SnGe4Si9 (R3m, No. 160), neutral silicon-site vacancy (site 3 of 9), 42-atom supercell, referenced to the pure elements / DFT-PBEsol / formation energy: 3.1 eV
Cu2Zn3HgB2Se8 (C2) / DFT (r2SCAN) / hole mass (harmonic mean over directions): 0.288 m_e / energy of mixing from CuHg2BSe4 and CuZn2BSe4 in the I-4 structure: 0.118 meV/atom
YRhPtSi2 (P4/nmm), neutral Y vacancy, 40-atom cell / r2SCAN+SOC / density of states within about 0.4 eV of the Fermi level: 0.317 states/eV per atom
SrB2PbO6 (R-3, No. 148), neutral strontium-site vacancy, 40-atom supercell, referenced to the pure elements / DFT (r2SCAN) / formation energy: 11.6 eV
MgAgCuIn (F-43m, No. 216), (1 1 0) face, slab thickness = 6.9 Å / DFT-PBEsol (remark: doubtful: the cells may differ in a second way, such as a distortion that only some of them made, so their differences needn't come from the stated change) / work function: 4.3 eV
Zr5Sn3N (P63/mcm), neutral Zr interstitial, 36-atom cell / HISS / density of states within about 0.4 eV of the Fermi level: 0.382 states/eV per atom
In2Ga5Sb7 (P1, No. 1), tin replacing antimony (site 5 of 7), 1-in-14 replacement / PET-MAD-S 1.6 (machine-learned potential) / substitution energy: 0.7 eV
AuCu5Sn5Bi (P1, No. 1), neutral gold self-interstitial, 24-atom supercell, referenced to the pure elements / r2SCAN+SOC (remark: doubtful: it includes the strain energy of another functional's geometry) / formation energy: 0.5 eV
ZrN (I4/mmm, No. 139), neutral boron interstitial defect, +1.6% biaxial strain in the (001) plane, 32-atom supercell / DFT-PBEsol / density of states within about 0.4 eV of the Fermi level: 0.295 states/eV per atom
Au3In5Sn, film with its surfaces parallel to the (010) planes, thickness ≈ 14 Å, indexed as {110} in the underlying cubic cell, Al substituted for the outermost In / DFT (LDA) / work function: 4.4 eV
cuprite (Cu2O) / MACE-MPA-0 (machine-learned potential) / formation energy: -0.5 eV/atom; vs experiment: formation enthalpy -170 kJ/mol (cuprite)
InGaBSb3 (Imm2, No. 44), (1 0 0) face, slab thickness = 6.2 Å / hybrid DFT (HSE06) / density of states within about 0.2 eV of the Fermi level: 0.160 states/eV per atom
KMoPO5Cl (P4/nmm, No. 129), (1 0 0) face, slab thickness = 6.4 Å / r2SCAN+SOC / ionization energy: 5.2 eV
MgHf4In5 (P4/mmm, No. 123) / DFT (r2SCAN) / formation energy: -0.2 eV/atom
SrPd4Si (Pmma, No. 51) / PBEsol+SOC / density of states within about 0.4 eV of the Fermi level: 0.345 states/eV per atom
MgAg2SnSe4 (I-42m), Bi substituting for Sn, 1 in 4 / DFT (r2SCAN) / lattice constant a: 5.969 Å / lattice constant c: 12.46 Å / mean distance from the doped site to its 4 nearest neighbours: 2.748 Å / change in volume per atom: 1.130 %
RbBaBr3 (Pmmn, No. 59), calcium replacing rubidium, 1-in-6 replacement / r2SCAN+rVV10 / calculated widest gap near the Fermi level: 3.909 eV / calculated gap between filled and empty levels: 0.371 eV
Ti4CuBi2 (I4/mcm, No. 140), (1 0 1) face, slab thickness = 8.7 Å / DFT-PBEsol / work function: 3.9 eV
La7Bi2SbN2 (I4/mmm) / DFT-PBEsol / density of states within about 0.4 eV of the Fermi level: 0.750 states/eV per atom
Pt5S2Se3Te5 (P3m1, No. 156), neutral selenium-site vacancy (site 2 of 3), 60-atom supercell, referenced to the pure elements / MS-PBEl (remark: doubtful: it includes the strain energy of another functional's geometry) / formation energy: 1.5 eV
FeCo8 (I4/mmm) / PET-OMat-S (machine-learned potential) / formation energy: 0.0 eV/atom
AlB2P2As (I-4m2, No. 119), (1 0 0) face, slab thickness = 3.4 Å / SCAN (remark: doubtful: it includes the strain energy of another functional's geometry) / surface energy: 0.8 J/m2
Sr2MgPoO6 (C2/m), neutral Po-on-Sr antisite, 30-atom cell / DFT (r2SCAN) / mean outward shift of the defect site's first shell of neighbours: -0.348 Å / largest shift of a host atom: 0.502 Å
Ni2AgSi (P4/mmm, No. 123), (1 1 0) face, slab thickness = 5.8 Å / DFT (r2SCAN) / density of states within about 0.2 eV of the Fermi level: 0.518 states/eV per atom
HfPo (P6_3/mmc, No. 194) / DFT-PBEsol / density of states within about 0.2 eV of the Fermi level: 0.328 states/eV per atom
Rb2LiCrI6 (P-3m1, No. 164), (10-10) face, slab thickness = 6.8 Å / r2SCAN+SOC / largest spin moment on one atom: 3.210 μB
MnFe (P-6m2, No. 187) / WC / density of states within about 0.4 eV of the Fermi level: 1.179 states/eV per atom
YPdTl (P31m, No. 157) / SOGGA / density of states within about 0.4 eV of the Fermi level: 0.622 states/eV per atom
Pt5Se8Te2 (P-3m1, No. 164) / r2SCAN+D3(BJ) / lattice constant a: 3.800 Å / lattice constant c: 25.83 Å
AgSn (I4/m) / DFT-PBEsol / volume: 22 Å³/atom
Ta5Bi (P2/m, No. 10) / DFT (r2SCAN) / volume: 19 Å³/atom
RbCuCl3 (I4/mmm, No. 139), neutral rubidium-site vacancy, calculated in a cell of 40 atoms / r2SCAN+D4 / net spin moment of the cell: 1 μB